Calculated properties

Within PET-OMat-S (machine-learned potential), trigonal MoS$_{4}$Se$_{4}$Sn$_{3}$ [P3m1] (remark: doubtful: it includes the strain energy of another functional's geometry) is found to have an enthalpy of formation of -0.3 eV per atom. Within SG4, trigonal Cd$_{4}$HgSe$_{6}$Zn [P3m1] is found to have an enthalpy of formation of -0.5 eV per atom. Within LDA, Pb2FeTaO6 [P4/mmm] (remark: not the ground state; doubtful) is found to have an enthalpy of formation of -2.2 eV per atom. tetragonal Ba$_{2}$In$_{7}$Sn [P$\bar{4}$m2] was studied in PBEsol, where its enthalpy of formation equals -0.4 eV per atom. Within PBEsol, Li2BaNb2O7 [I4/mmm] is found to have an enthalpy of formation of -2.8 eV per atom. Within SevenNet-0+D3(BJ) (machine-learned potential), triclinic As$_{6}$Cd$_{4}$NPSn$_{4}$ [P1] is found to have an enthalpy of formation of 0.0 eV per atom. monoclinic Au$_{2}$HgS$_{3}$SeSi [Cm] was studied in TM, where its enthalpy of formation equals -0.2 eV per atom. Within PBEsol, rhombohedral Au$_{3}$CsRb$_{2}$Sb$_{2}$ [R$\bar{3}$m] is found to have an enthalpy of formation of -0.4 eV per atom. cubic Ga$_{6}$K [Pm$\bar{3}$m] was studied in SevenNet-l3i5 (machine-learned potential), where its enthalpy of formation equals 0.1 eV per atom. SrAg2S2 [P-3m1] was studied in PET-OMAD-S (machine-learned potential), where its enthalpy of formation equals -0.9 eV per atom. Within vdW-DF-C09, tetragonal Ag$_{2}$Al$_{2}$Cu [I4mm] (remark: doubtful: it includes the strain energy of another functional's geometry) is found to have an enthalpy of formation of -0.1 eV per atom. tetragonal Br$_{4}$Cl$_{2}$Cs$_{2}$S [I4/mmm] was studied in PBEsol, where its enthalpy of formation equals -1.1 eV per atom.